{"formula": "Ti(CH3NCH2)(N(CH3)2)2Cp adsorbed on Si/Ti-terminated C54-TiSi2(131) (axes a < b < c)", "xc": "rev-vdW-DF2", "remark": "a bond is so stretched that an adsorbate may be little more than its pieces", "shortest Ti-Si distance (adsorbate Ti, surface Si) [Å]": 2.58, "d_min(Ti_ads-Ti_surf) [Å]": 3.15, "shortest C-Si distance (adsorbate C, surface Si) [Å]": 1.93, "shortest N-Ti distance (adsorbate N, surface Ti) [Å]": 2.05, "shortest C-Ti distance (adsorbate C, surface Ti) [Å]": 2.37, "longest titanium-nitrogen bond length in the adsorbate [Å]": 2.24}
{"formula": "Ti(cyclo[CCHCHCHCH])Cp adsorbed on Si/Ti-terminated Ti5Si3(0001)", "xc": "rev-vdW-DF2", "remark": "the program warned about an electronic state; an adsorbate's ring lies on the surface, and has nearly left its metal", "shortest Ti-Si distance (adsorbate Ti, surface Si) [Å]": 2.60, "d_min(Ti_ads-Ti_surf) [Å]": 2.71, "shortest C-Si distance (adsorbate C, surface Si) [Å]": 2.07, "shortest C-Ti distance (adsorbate C, surface Ti) [Å]": 2.29, "longest titanium-carbon bond length in the adsorbate [Å]": 2.46, "longest C–C bond in the adsorbed species [Å]": 1.49}